Within r²SCAN, WB2/InAs(110) is found to have an interface energy per unit area of 1.97 J/m2.
Within r²SCAN+rVV10 with HSE06 band edges, TaN(10-10) (P-6m2) on a monoclinic As2Se3(010) substrate (remark: this method failed a lab check: a barrier's change between two metals on one substrate) is found to have a Schottky barrier to the conduction band of 1.30 eV and a Schottky barrier to the valence band of 0.67 eV.